We ran PET-OMAD-S (machine-learned potential) on Sn substituting for Si in BaAu2SiSe4 [I222] (1 in 4) and found that its substitution energy is 0.39 eV.
We ran SevenNet-l3i5+D3(BJ) (machine-learned potential) on Sb substituting for Te in W3MoSe6Te2 [Pmm2] (1 in 4) and found that its substitution energy is 0.61 eV.